First-principles data

Q: What does r2SCAN+rVV10 give for Y₂CS [R3̄m, No. 166]?
A: The bulk modulus is 113 GPa.

Task: estimate the r2SCAN result for ZrPd₂ [I4/mmm, No. 139].
Answer: shear modulus of elasticity 32 GPa and elastic modulus (E) 90 GPa

Q: What does r2SCAN give for the (102) facet of B11 TiCu?
A: The work function φ is 4.24 eV.

Q: What does AMSET (on r2SCAN's bands) give for SrSCl [Cmce] (wavelength: 355, thickness: 2000, diameter: 50, bias: 3, gap: HSE06, bands: semilocal)?
A: The μe in the photodiode is 4.9 cm2/V·s and the hole drift mobility in the photodiode is 5.1 cm2/V·s.